rev-vdW-DF2 run on reaction Ti(CH3)2Cp2* → Ti(CH3)Cp2* + CH3* on Si/Ti-terminated C54-TiSi2(131) (axes a < b < c) (remark: the barrier may be too low, as DFT didn't follow the whole path) finished: Ti-C distance in the transition state (breaking bond) = 3.60 Å, magnitude of the transition state's imaginary frequency (rigid slab) = 52 cm-1, net Bader charge on the adsorbate in the transition state = -0.44 e, zero-point correction to the forward barrier = -0.07 eV
PBEsol run on GaAs(110) with OH and H coadsorbed one per site on all first-layer Ga and As atoms respectively, band of the Ga-O stretch of OH bonded to Ga (4 modes per cell) at the reacting site after the step O-H* + MoO2Cl2 → O-MoO2Cl* + HCl, cell area 1.4 nm² (remark: the product may have lower forms) finished: harmonic wavenumber (intensity-weighted mean) = 614 cm-1
r2SCAN run on rutile MgF2 (#136), Ar_i defect finished: Bader charge of the Ar atom (defect charge 0) = -0.05 e
r2SCAN molecular dynamics run on fluorinated wurtzite ZnO(0001), with 5.6 bridging F per nm², recoil ejection of ZnF from the surface, ZnF (bridging ligands included) given a 6.233 eV kick normal to and out of the surface, 3 Zn-O, 1 Zn-F and 2 F-Zn bonds to the surface, Zn lying 1.10 Å below the top atom, 1.08 nm² lateral cell, 0 K, one MD run, desorbing fragment = kicked atoms with retained ligands, minus any that broke loose (remark: may be off, as the trajectory didn't conserve energy well) finished: rise of the departing fragment (at 198.92 fs) = 3.51 Å